Computed values

* K2SrTe2 (space group P-3m1): r2SCAN+rVV10 calculated direct gap E_g^dir 2.61 eV
* 2H-AlN: an optimally tuned hybrid (PBE-based) offset of the lowest direct gap above the band gap, calculated with the optimally tuned hybrid 0.00 eV, optimally tuned short-range exact-exchange fraction 30.0 %, spread of the WF selected for tuning 1.29 Å²
* MnNBr (space group Pmmn): r2SCAN+rVV10 bulk modulus K 53 GPa
* Sr2InGaO5 (space group Pnma): r2SCAN meta-GGA volumetric mass density 5.56 g/cm³, cohesive energy E_c 5.06 eV/atom
* KSrGeNbO6 (space group P4/nmm): HSE06 hybrid DFT calculated energy band gap 4.5 eV
* RuNb2O6 (space group R3): r2SCAN meta-GGA volumetric mass density 6.05 g/cm³, decomposition energy (negative if stable) 116 meV/atom, cohesive energy E_c 6.35 eV/atom
* VMnFeGa (space group F-43m): r2SCAN meta-GGA bulk modulus K 122 GPa
* CoCu (space group P-3m1): GGA-PBEsol (remark: the magnetic order is undecided) magnetic moment 0.0 μ_B/atom
* BaFe2P4 (space group I4/mmm): r2SCAN meta-GGA G 64 GPa, elastic modulus (E) 143 GPa
* W2MnB2 (space group P4/mbm), double counting: fixed, bands: r2scan, kelvin: 600: r2SCAN+DMFT at 600 K with a fixed double counting, paramagnetic energy gap from paramagnetic DMFT 0.0 eV, long-time local moment from DMFT 1.63 μB, equal-time local moment from DMFT 2.35 μB
* IrI2Br2 (space group P-1): r2SCAN+rVV10 volumetric mass density 6.19 g/cm³, decomposition energy (negative if stable) 14 meV/atom, cohesive energy E_c 2.94 eV/atom
* YPtBi (space group F-43m): r2SCAN+D4 E_f -1.2 eV/atom
* Ru2CuSn (space group Fm-3m): r2SCAN meta-GGA maximum local magnetic moment 0.62 μB, J_s 0.29 T, unsigned degree of spin polarisation at E_F 57 %, energy of the lowest non-ferromagnetic order relative to the ferromagnetic state 32 meV per magnetic atom
* Mn2AlC (space group P6_3/mmc), double counting: fixed, bands: r2scan, kelvin: 600: r2SCAN+DMFT at 600 K with a fixed double counting, paramagnetic energy gap from paramagnetic DMFT 0.0 eV, max. local √⟨m_z²⟩ (DMFT) 2.24 μB
* dolomite-type SrMg(CO3)2: r2SCAN meta-GGA E_f -2.3 eV/atom
* FeO (space group I4/mmm): r2SCAN+U calculated energy band gap 1.8 eV